| formula | space group | method | result |
|---|---|---|---|
| SrCaMgTeO6(001) slab | Pc | DFT (r2SCAN) | surface energy per unit area 1.40 J/m² |
| GaTeBr | Pnnm | the RPA on parting layers (on PBEsol's orbitals, with r2SCAN+rVV10's spacing and relaxation) | E_exf (RPA) 12.5 meV/Å² |